## amorphous-phase InGaZnO4, Zn atom (neighbours O at 2.07, 2.08, 2.10 and 2.15 Å; H at 1.65 Å; nearest metal Zn at 2.74 Å; 1.65 Å from the defect) at an O vacancy holding one H (charge 0; as H on metal; the missing O was bonded to 1 In and 3 Zn; nearest metals In at 1.6 Å, Zn at 2.2 Å, Zn at 2.3 Å, Zn at 3.0 Å and In at 3.2 Å)
LAK on r2SCAN geometries results
remark: a learned potential made the glass; it may ionize in a larger cell; this form is never the stable one in HSE06
spin-up minus spin-down s-electron count in the atomic PAW sphere: 0.050 electrons
p-orbital spin population in the atom's PAW sphere: 0.034 electrons
local d spin magnetization in the PAW sphere: 0.006 electrons